First-principles data

formula	symmetry	system	functional	remark	result
orthorhombic ZnCd3Se2Te2	Amm2, orthorhombic	neutral point defect Cd_Te, 32-atom cell	r²SCAN	-	calculated widest gap near the Fermi level 0.771 eV; calculated gap between filled and empty levels 0.771 eV
Sc16S8AsSe15	C2	-	HSE06	-	calculated widest gap near the Fermi level 0.797 eV; calculated gap between filled and empty levels 0.000 eV
triclinic HPb2PF10	P-1, triclinic	-	GW (G₀W₀@r²SCAN)	-	calculated widest gap near the Fermi level 8.478 eV; calculated gap between filled and empty levels 8.478 eV
tetragonal ScMgNO	P4/mmm, tetragonal	neutral point defect V_N, 32-atom cell	LDA	doubtful	calculated widest gap near the Fermi level 0.566 eV
orthorhombic CdLaCsTe3	Cmcm, orthorhombic	point defect S_Te (4-fold site), 1 in 18	B1WC	-	calculated widest gap near the Fermi level 2.523 eV; calculated gap between filled and empty levels 2.523 eV
trigonal MnTi2F9	P-3m1, trigonal	point defect Cl_F (next to 1 Mn and 1 Ti), 1 in 27	r²SCANh	-	calculated widest gap near the Fermi level 1.630 eV; calculated gap between filled and empty levels 0.489 eV; net spin moment of the cell 18 μB; largest spin moment on one atom 4.434 μB
pseudobrookite-type TiAl2O5	-	-	DD-RSH-CAM	-	calculated widest gap near the Fermi level 6.696 eV; calculated gap between filled and empty levels 6.696 eV
triclinic CuMg2TeO6	P1, triclinic	-	DSH	-	calculated widest gap near the Fermi level 4.972 eV; calculated gap between filled and empty levels 4.972 eV; largest spin moment on one atom 0.889 μB